First-principles data

At the HSE06 ΔSCF on r2SCAN+rVV10 geometries level, a surface Hf atom (bonded to 6 O, and to F of the adsorbate; 1.0 Å below the adsorbate-free surface's top heavy atom) beside reacted SiF4 (split into F3Si (on Hf and O) and F (on Hf)) on bare monoclinic HfO2(001) (coverage 0.95 per nm²) (remark: its lab check passed, but had no case like this; the surface is metastable, as it has a lower form; its calibration, in a metal, may not carry over; other products may be lower; less sure for a transition metal in a compound) shows an E_B(Hf 4f7/2) (adsorbate-free surface E_vac = 0, calibrated to one experimental line) of 22.09 eV.